DFT results

According to DFT (r2SCAN), ordered ScTe0.5S0.5 (space group P6_3/mmc, No. 194) has a mass per unit volume of 4.92 g/cm^3, an energy relative to competing phases of -25 meV/atom, an E_coh of 5.07 eV per atom and a D(EF) of 0.31 per eV per atom. According to DFT (r2SCAN), KTe2 (space group C2/c, No. 15) has an E_f of -0.70 eV per atom. According to DFT (r2SCAN), Mn2Co4AlSn (space group R-3m, No. 166) has a B0 of 179 GPa. According to anisotropic Eliashberg theory in PBEsol, Rb3Po4O12 (space group Im-3m, No. 229) has a superconducting transition temperature from anisotropic Eliashberg theory of 6.2 K.